Computed values

1. GeSnS3Se in Pm, monoclinic: SCAN hole mass (harmonic mean over directions) 0.579 m_e
2. InAlPSb in Cm, monoclinic: DFT-PBEsol (remark: doubtful) mean electronic relative permittivity 12.25, long-wavelength refractive index (mean over directions) 3.500
3. WTiS2Se2 in R3m: rVV10 shear modulus (Hill average) 25.78 GPa, Young's modulus (Hill average) 65.80 GPa, elastic constant C11 160.1 GPa, elastic constant C12 48.69 GPa, elastic constant C13 14.44 GPa, elastic constant C33 49.34 GPa
4. MnWV4 in F-43m, cubic: AM05 calculated band gap 0.00 eV